Simulation summary

| formula | space group | case | theory | remark | total magnetization of the cell [μB] | maximum local spin moment [μB] |
|---|---|---|---|---|---|---|
| AgCd2AlTe4 | Amm2 | substitutional iron impurity at the cadmium site (Fe_Cd) (site 2 of 2), doped with 25% iron | PBEsol | doubtful: the moment doesn't fit the electron count, so bands are partly filled on this k-mesh | 3.714 | 3.005 |
| Sc3InN4 | C2/m | C substituting for N (site 1 of 5), 6.25% C | PBEsol | doubtful | 0.366 | 0.083 |